{"formula": "Mo2C(010) (Pbcn)/CoSi(111) (P213) interface", "xc": "r2SCAN+rVV10", "work of separation W_sep [J/m2]": 4.40, "minimum interfacial distance [Å]": 1.89, "contact potential difference Φ(Mo2C) − Φ(CoSi) [eV]": -0.649}
{"formula": "Au(111) (Fm-3m)/RbNdS2(10-14) (R-3m) interface", "xc": "r2SCAN+rVV10", "minimum interfacial distance [Å]": 2.56, "interface dipole potential step ΔV [eV]": 1.70}
{"formula": "phosphorene/SnSe2 van der Waals heterostructure", "xc": "HSE06 with r2SCAN's spin-orbit shift", "remark": "unreliable, as it has next to no gap", "calculated bandgap of SnSe2 [eV]": 1.45, "calculated bandgap of phosphorene [eV]": 1.55}
{"formula": "Ag(100) (Fm-3m)/Sc2Si2O7(010) (C2/m) interface, fit 4", "xc": "r2SCAN+rVV10", "remark": "this method failed a lab check: work of separation", "work of separation W_sep [J/m2]": 0.800}